When the reaction 2 Ni(iPr-amd)2(g) + SiHCl3(g) + 7 H2(g) → Ni2Si(s) + 4 CH3CH(CH3)NCHCH3(g) + 6 C2H4(g) + 3 HCl(g) + 4 NH3(g) (iPr-amd: N,N'-diisopropylacetamidinate) is calculated with optB88-vdW//rev-vdW-DF2 (remark: this method missed its lab check, putting depositions too far uphill), the electronic reaction energy ΔE<sub>r</sub> is 3.35 eV, the ΔG<sub>rxn</sub> (200 °C, each gas at 1 bar) is -2.97 eV, the ΔG<sub>rxn</sub> (300 °C, each gas at 1 bar) is -4.33 eV and the ΔG<sub>rxn</sub> (400 °C, each gas at 1 bar) is -5.65 eV.

We ran optB88-vdW//rev-vdW-DF2 on the reaction 13/4 W(s) + Al(CH3)3(g) → 1/4 WAl4(s) + 3 WC(s) + 9/2 H2(g) (remark: this method missed its lab check, putting depositions too far uphill) and found that its electronic reaction energy ΔE<sub>r</sub> is -0.28 eV, its ΔG<sub>rxn</sub> (200 °C, each gas at 1 bar) is -2.45 eV, its ΔG<sub>rxn</sub> (300 °C, each gas at 1 bar) is -2.74 eV and its ΔG<sub>rxn</sub> (400 °C, each gas at 1 bar) is -3.03 eV.

We ran r2SCAN+rVV10//rev-vdW-DF2 on the reaction Ni(Me-amd)2(g) + SiH4(g) → Ni(s) + [CH3][N]1[SiH]2[N]([CH3])[C]12[CH3](g) + C2H6(g) + 2 CH2NH(g) (Me-amd: N,N'-dimethylacetamidinate) (remark: this method missed its lab check, putting depositions too far uphill) and found that its electronic reaction energy ΔE<sub>r</sub> is 0.69 eV, its ΔG<sub>rxn</sub> (200 °C, each gas at 1 bar) is -0.85 eV, its ΔG<sub>rxn</sub> (300 °C, each gas at 1 bar) is -1.18 eV and its ΔG<sub>rxn</sub> (400 °C, each gas at 1 bar) is -1.50 eV.

When the reaction MoO2Br2(g) + 3 SiHCl3(g) + 5 H2(g) → MoSi2(s) + SiBr2(g) + 9 HCl(g) + 2 H2O(g) is calculated with RPBE//rev-vdW-DF2 (remark: this method missed its lab check, putting depositions too far uphill), the electronic reaction energy ΔE<sub>r</sub> is 5.77 eV, the ΔG<sub>rxn</sub> (200 °C, each gas at 1 bar) is 3.88 eV, the ΔG<sub>rxn</sub> (300 °C, each gas at 1 bar) is 3.42 eV and the ΔG<sub>rxn</sub> (400 °C, each gas at 1 bar) is 2.98 eV.

When the reaction Co(EtCp)2(g) + Si2Cl6(g) + 8 H2(g) → CoSi2(s) + 7 C2H4(g) + 6 HCl(g) is calculated with RPBE//rev-vdW-DF2 (remark: this method missed its lab check, putting depositions too far uphill), the electronic reaction energy ΔE<sub>r</sub> is 3.18 eV, the ΔG<sub>rxn</sub> (200 °C, each gas at 1 bar) is 0.59 eV, the ΔG<sub>rxn</sub> (300 °C, each gas at 1 bar) is -0.04 eV and the ΔG<sub>rxn</sub> (400 °C, each gas at 1 bar) is -0.65 eV.

When the reaction Ti(CH3)2Cp2(g) + 18 SiH2Cl2(g) → TiSi2(s) + 16 SiCl2(g) + 12 CH4(g) + 4 HCl(g) is calculated with optB88-vdW//rev-vdW-DF2 (remark: this method missed its lab check, putting depositions too far uphill), the electronic reaction energy ΔE<sub>r</sub> is 12.62 eV, the ΔG<sub>rxn</sub> (200 °C, each gas at 1 bar) is 4.24 eV, the ΔG<sub>rxn</sub> (300 °C, each gas at 1 bar) is 2.30 eV and the ΔG<sub>rxn</sub> (400 °C, each gas at 1 bar) is 0.40 eV.

When the reaction Ni(Me-amd)2(g) + 1/3 Si3H8(g) → NiSi(s) + 2 CH3NC(CH3)NCH2(g) + 7/3 H2(g) (Me-amd: N,N'-dimethylacetamidinate) is calculated with optB88-vdW//rev-vdW-DF2 (remark: this method missed its lab check, putting depositions too far uphill), the electronic reaction energy ΔE<sub>r</sub> is 0.74 eV, the ΔG<sub>rxn</sub> (200 °C, each gas at 1 bar) is -1.45 eV, the ΔG<sub>rxn</sub> (300 °C, each gas at 1 bar) is -1.83 eV and the ΔG<sub>rxn</sub> (400 °C, each gas at 1 bar) is -2.22 eV.

We ran RPBE//rev-vdW-DF2 on WCl<sub>5</sub>(g) + 5/4 Si<sub>2</sub>H<sub>6</sub>(g) = W(s) + 5/2 SiCl<sub>2</sub>(g) + 15/4 H<sub>2</sub>(g) (remark: this method missed its lab check, putting depositions too far uphill) and found that its electronic reaction energy ΔE<sub>r</sub> is 0.18 eV, its ΔG<sub>rxn</sub> (200 °C, each gas at 1 bar) is -2.47 eV, its ΔG<sub>rxn</sub> (300 °C, each gas at 1 bar) is -2.96 eV and its ΔG<sub>rxn</sub> (400 °C, each gas at 1 bar) is -3.46 eV.

We ran rev-vdW-DF2 on the reaction Ti(C6H6)2(g) + NH3(g) → TiN(s) + 2 C6H6(g) + 3/2 H2(g) (remark: this method missed its lab check, putting depositions too far uphill) and found that its electronic reaction energy ΔE<sub>r</sub> is -2.86 eV, its ΔG<sub>rxn</sub> (200 °C, each gas at 1 bar) is -3.92 eV, its ΔG<sub>rxn</sub> (300 °C, each gas at 1 bar) is -4.08 eV and its ΔG<sub>rxn</sub> (400 °C, each gas at 1 bar) is -4.24 eV.

We ran RPBE//rev-vdW-DF2 on the reaction 1/2 [ScI3]2(g) + 7/2 Si2Cl6(g) → ScSi(s) + 3 SiCl4(g) + 3 SiCl3I(g) (remark: this method missed its lab check, putting depositions too far uphill) and found that its electronic reaction energy ΔE<sub>r</sub> is 1.16 eV, its ΔG<sub>rxn</sub> (200 °C, each gas at 1 bar) is -0.07 eV, its ΔG<sub>rxn</sub> (300 °C, each gas at 1 bar) is -0.29 eV and its ΔG<sub>rxn</sub> (400 °C, each gas at 1 bar) is -0.50 eV.

We ran optB88-vdW//rev-vdW-DF2 on the reaction RuCp2(g) + [AlH(CH3)2]3(g) → RuAl(s) + 2 Al(CH3)3(g) + 2 CpH(g) + 1/2 H2(g) (remark: this method missed its lab check, putting depositions too far uphill) and found that its electronic reaction energy ΔE<sub>r</sub> is 0.20 eV.

When the reaction Co(Me-amd)2(g) → Co(s) + 2 C2H4(g) + 4 HCN(g) + 3 H2(g) (Me-amd: N,N'-dimethylacetamidinate) is calculated with r2SCAN+rVV10//rev-vdW-DF2 (remark: this method missed its lab check, putting depositions too far uphill), the electronic reaction energy ΔE<sub>r</sub> is 7.74 eV, the ΔG<sub>rxn</sub> (200 °C, each gas at 1 bar) is 1.28 eV, the ΔG<sub>rxn</sub> (300 °C, each gas at 1 bar) is 0.16 eV and the ΔG<sub>rxn</sub> (400 °C, each gas at 1 bar) is -0.96 eV.

When the reaction Rh(hfac)(CO)2(g) + NH3(g) → Rh(s) + 2 CF3CHO(g) + HCN(g) + 2 CO(g) + 1/2 H2(g) (hfac: hexafluoroacetylacetonate) is calculated with r2SCAN+rVV10//rev-vdW-DF2 (remark: this method missed its lab check, putting depositions too far uphill), the electronic reaction energy ΔE<sub>r</sub> is 4.66 eV, the ΔG<sub>rxn</sub> (200 °C, each gas at 1 bar) is 1.50 eV, the ΔG<sub>rxn</sub> (300 °C, each gas at 1 bar) is 0.92 eV and the ΔG<sub>rxn</sub> (400 °C, each gas at 1 bar) is 0.35 eV.

We ran rev-vdW-DF2 on the reaction CoSi(s) + CoCp2(g) → Co2Si(s) + 15/2 C(s) + 5/2 CH4(g) (remark: this method missed its lab check, putting depositions too far uphill) and found that its electronic reaction energy ΔE<sub>r</sub> is -5.13 eV, its ΔG<sub>rxn</sub> (200 °C, each gas at 1 bar) is -5.80 eV, its ΔG<sub>rxn</sub> (300 °C, each gas at 1 bar) is -5.93 eV and its ΔG<sub>rxn</sub> (400 °C, each gas at 1 bar) is -6.04 eV.

We ran RPBE//rev-vdW-DF2 on the reaction 2 Co(iPr-amd)2(g) + 1/2 Si2Cl6(g) → Co2Si(s) + 7/2 CH3CH(CH3)NC(CH3)NC(CH3)CH3(g) + CH3CHCH2(g) + 1/2 CH3CN(g) + 3 HCl(g) + 1/2 NH3(g) (iPr-amd: N,N'-diisopropylacetamidinate) (remark: this method missed its lab check, putting depositions too far uphill) and found that its electronic reaction energy ΔE<sub>r</sub> is 1.30 eV, its ΔG<sub>rxn</sub> (200 °C, each gas at 1 bar) is -4.28 eV, its ΔG<sub>rxn</sub> (300 °C, each gas at 1 bar) is -5.30 eV and its ΔG<sub>rxn</sub> (400 °C, each gas at 1 bar) is -6.32 eV.

When the reaction Cu(hfac)2(g) + 2 Zn(C2H5)2(g) → Cu(s) + 2 Zn(C2H5)(hfac)(g) + C2H4(g) + C2H6(g) (hfac: hexafluoroacetylacetonate) is calculated with optB88-vdW//rev-vdW-DF2 (remark: this method missed its lab check, putting depositions too far uphill), the electronic reaction energy ΔE<sub>r</sub> is -2.43 eV, the ΔG<sub>rxn</sub> (200 °C, each gas at 1 bar) is -3.18 eV, the ΔG<sub>rxn</sub> (300 °C, each gas at 1 bar) is -3.34 eV and the ΔG<sub>rxn</sub> (400 °C, each gas at 1 bar) is -3.49 eV.

We ran r2SCAN+rVV10//rev-vdW-DF2 on the reaction 2 Ni(acac)2(g) + 7 Al(CH3)3(g) → Ni2Al3(s) + 4 Al(acac)(CH3)2(g) + 13/4 C2H4(g) + 13/2 CH4(g) (acac: acetylacetonate) (remark: this method missed its lab check, putting depositions too far uphill) and found that its electronic reaction energy ΔE<sub>r</sub> is -13.24 eV, its ΔG<sub>rxn</sub> (200 °C, each gas at 1 bar) is -14.55 eV, its ΔG<sub>rxn</sub> (300 °C, each gas at 1 bar) is -14.85 eV and its ΔG<sub>rxn</sub> (400 °C, each gas at 1 bar) is -15.13 eV.

When the reaction 1/2 [RuF5]2(g) + 7/4 Si2H6(g) → RuSi(s) + 5/2 SiH2F2(g) + 11/4 H2(g) is calculated with rev-vdW-DF2 (remark: this method missed its lab check, putting depositions too far uphill), the electronic reaction energy ΔE<sub>r</sub> is -11.24 eV, the ΔG<sub>rxn</sub> (200 °C, each gas at 1 bar) is -12.98 eV, the ΔG<sub>rxn</sub> (300 °C, each gas at 1 bar) is -13.32 eV and the ΔG<sub>rxn</sub> (400 °C, each gas at 1 bar) is -13.66 eV.

We ran rev-vdW-DF2 on the reaction 12/5 Ti5Si3(s) + Ti(CH3)Cl3(g) → 9/5 Ti5Si4(s) + 3/2 TiCl2(s) + 3/2 TiH2(s) + TiC(s) (remark: this method missed its lab check, putting depositions too far uphill) and found that its electronic reaction energy ΔE<sub>r</sub> is -3.57 eV, its ΔG<sub>rxn</sub> (200 °C, each gas at 1 bar) is -2.24 eV, its ΔG<sub>rxn</sub> (300 °C, each gas at 1 bar) is -1.94 eV and its ΔG<sub>rxn</sub> (400 °C, each gas at 1 bar) is -1.65 eV.

We ran RPBE//rev-vdW-DF2 on the reaction 2 Mo(C6H6)2(g) + (CH3)3CNH2(g) → Mo2N(s) + 5/2 C6H6(g) + CH3C(CH2)CH3(g) + 3 CH2CCH2(g) (remark: this method missed its lab check, putting depositions too far uphill) and found that its electronic reaction energy ΔE<sub>r</sub> is 1.09 eV, its ΔG<sub>rxn</sub> (200 °C, each gas at 1 bar) is -2.46 eV, its ΔG<sub>rxn</sub> (300 °C, each gas at 1 bar) is -3.12 eV and its ΔG<sub>rxn</sub> (400 °C, each gas at 1 bar) is -3.78 eV.

When the reaction IrCp(CO)2(g) + 29/2 O3(g) → Ir(s) + 7 CO2(g) + 29/2 O2(g) + 5/2 H2O(g) is calculated with rev-vdW-DF2 (remark: this method missed its lab check, putting depositions too far uphill), the electronic reaction energy ΔE<sub>r</sub> is -50.65 eV, the ΔG<sub>rxn</sub> (200 °C, each gas at 1 bar) is -55.99 eV, the ΔG<sub>rxn</sub> (300 °C, each gas at 1 bar) is -57.17 eV and the ΔG<sub>rxn</sub> (400 °C, each gas at 1 bar) is -58.31 eV.

When the reaction HfCl4(g) + 6 SiH2I2(g) → HfSi(s) + 3 SiI4(g) + 2 SiCl2(g) + 6 H2(g) is calculated with r2SCAN+rVV10//rev-vdW-DF2 (remark: this method missed its lab check, putting depositions too far uphill), the electronic reaction energy ΔE<sub>r</sub> is 4.24 eV, the ΔG<sub>rxn</sub> (200 °C, each gas at 1 bar) is 2.22 eV, the ΔG<sub>rxn</sub> (300 °C, each gas at 1 bar) is 1.85 eV and the ΔG<sub>rxn</sub> (400 °C, each gas at 1 bar) is 1.48 eV.

When the reaction Ni(CO)4(g) + Al(CH3)3(g) → NiAl(s) + 3/2 C2H6(g) + 4 CO(g) is calculated with r2SCAN+rVV10//rev-vdW-DF2 (remark: this method missed its lab check, putting depositions too far uphill), the electronic reaction energy ΔE<sub>r</sub> is 0.65 eV, the ΔG<sub>rxn</sub> (200 °C, each gas at 1 bar) is -1.34 eV, the ΔG<sub>rxn</sub> (300 °C, each gas at 1 bar) is -1.73 eV and the ΔG<sub>rxn</sub> (400 °C, each gas at 1 bar) is -2.12 eV.

When the reaction 21/4 ZrSi2(s) + ZrCpCl3(g) → 11/2 ZrSi(s) + 5 SiC(s) + 3/4 ZrCl4(g) + 5/2 H2(g) is calculated with RPBE//rev-vdW-DF2 (remark: this method missed its lab check, putting depositions too far uphill), the electronic reaction energy ΔE<sub>r</sub> is -0.85 eV, the ΔG<sub>rxn</sub> (200 °C, each gas at 1 bar) is -2.20 eV, the ΔG<sub>rxn</sub> (300 °C, each gas at 1 bar) is -2.37 eV and the ΔG<sub>rxn</sub> (400 °C, each gas at 1 bar) is -2.54 eV.

When the reaction Ru(C6H6)(chd)(g) + 8 O3(g) → Ru(s) + 12 CO2(g) + 7 H2(g) (chd: 1,3-cyclohexadiene) is calculated with rev-vdW-DF2 (remark: this method missed its lab check, putting depositions too far uphill), the electronic reaction energy ΔE<sub>r</sub> is -58.67 eV, the ΔG<sub>rxn</sub> (200 °C, each gas at 1 bar) is -65.62 eV, the ΔG<sub>rxn</sub> (300 °C, each gas at 1 bar) is -66.89 eV and the ΔG<sub>rxn</sub> (400 °C, each gas at 1 bar) is -68.16 eV.

We ran rev-vdW-DF2 on the reaction 5 MoCl5(g) + 3 SiCl4(g) + 37/2 H2(g) → Mo5Si3(s) + 37 HCl(g) (remark: this method missed its lab check, putting depositions too far uphill) and found that its electronic reaction energy ΔE<sub>r</sub> is 9.16 eV, its ΔG<sub>rxn</sub> (200 °C, each gas at 1 bar) is 1.77 eV, its ΔG<sub>rxn</sub> (300 °C, each gas at 1 bar) is 0.21 eV and its ΔG<sub>rxn</sub> (400 °C, each gas at 1 bar) is -1.31 eV.

When the reaction Ti(C6H6)2(g) + SiH3N(CH3)2(g) → TiSi(s) + 2 C6H6(g) + CH3NCH2(g) + 2 H2(g) is calculated with optB88-vdW//rev-vdW-DF2 (remark: this method missed its lab check, putting depositions too far uphill), the electronic reaction energy ΔE<sub>r</sub> is -0.08 eV, the ΔG<sub>rxn</sub> (200 °C, each gas at 1 bar) is -2.06 eV, the ΔG<sub>rxn</sub> (300 °C, each gas at 1 bar) is -2.43 eV and the ΔG<sub>rxn</sub> (400 °C, each gas at 1 bar) is -2.80 eV.

When the conversion of 5 gaseous Ti(N(CH<sub>3</sub>)<sub>2</sub>)4 and 9 gaseous SiH<sub>2</sub>Cl<sub>2</sub> into solid Ti<sub>5</sub>Si<sub>3</sub>, 6 gaseous SiHCl<sub>3</sub>, 20 gaseous CH<sub>3</sub>NCH<sub>2</sub> and 16 gaseous H<sub>2</sub> is calculated with RPBE//rev-vdW-DF2 (remark: this method missed its lab check, putting depositions too far uphill), the electronic reaction energy ΔE<sub>r</sub> is 21.66 eV, the ΔG<sub>rxn</sub> (200 °C, each gas at 1 bar) is 0.15 eV, the ΔG<sub>rxn</sub> (300 °C, each gas at 1 bar) is -3.59 eV and the ΔG<sub>rxn</sub> (400 °C, each gas at 1 bar) is -7.36 eV.

We ran RPBE//rev-vdW-DF2 on the reaction 76/5 Ti5Si3(s) + Ti(CH3)2Cp2(g) → 57/5 Ti5Si4(s) + 8 TiH2(s) + 12 TiC(s) (remark: this method missed its lab check, putting depositions too far uphill) and found that its electronic reaction energy ΔE<sub>r</sub> is -13.84 eV, its ΔG<sub>rxn</sub> (200 °C, each gas at 1 bar) is -12.68 eV, its ΔG<sub>rxn</sub> (300 °C, each gas at 1 bar) is -12.17 eV and its ΔG<sub>rxn</sub> (400 °C, each gas at 1 bar) is -11.64 eV.

We ran r2SCAN+rVV10//rev-vdW-DF2 on the reaction Zr(N(CH3)2)3Cp(g) + Si2H6(g) → ZrSi2(s) + 3 CH3NCH2(g) + 5/2 C2H4(g) + 2 H2(g) (remark: this method missed its lab check, putting depositions too far uphill) and found that its electronic reaction energy ΔE<sub>r</sub> is 4.04 eV, its ΔG<sub>rxn</sub> (200 °C, each gas at 1 bar) is 0.05 eV, its ΔG<sub>rxn</sub> (300 °C, each gas at 1 bar) is -0.72 eV and its ΔG<sub>rxn</sub> (400 °C, each gas at 1 bar) is -1.49 eV.

We ran rev-vdW-DF2 on the reaction 3 Al(CH3CH(CH2)CH3)3(g) + Ni(CO)4(g) → NiAl3(s) + 9 CH3C(CH2)CH3(g) + 4 CO(g) + 9/2 H2(g) (remark: this method missed its lab check, putting depositions too far uphill) and found that its electronic reaction energy ΔE<sub>r</sub> is 7.41 eV, its ΔG<sub>rxn</sub> (200 °C, each gas at 1 bar) is -3.35 eV, its ΔG<sub>rxn</sub> (300 °C, each gas at 1 bar) is -5.28 eV and its ΔG<sub>rxn</sub> (400 °C, each gas at 1 bar) is -7.21 eV.

We ran RPBE//rev-vdW-DF2 on the reaction 65/3 CuAl2(s) + Cu(hfac)(cod)(g) → 2/3 Al2O3(s) + 13/3 Al4C3(s) + 2 AlF3(s) + 68/3 CuAl(s) + 13/2 H2(g) (cod: 1,5-cyclooctadiene, hfac: hexafluoroacetylacetonate) (remark: this method missed its lab check, putting depositions too far uphill) and found that its electronic reaction energy ΔE<sub>r</sub> is -21.44 eV, its ΔG<sub>rxn</sub> (200 °C, each gas at 1 bar) is -24.32 eV, its ΔG<sub>rxn</sub> (300 °C, each gas at 1 bar) is -24.55 eV and its ΔG<sub>rxn</sub> (400 °C, each gas at 1 bar) is -24.79 eV.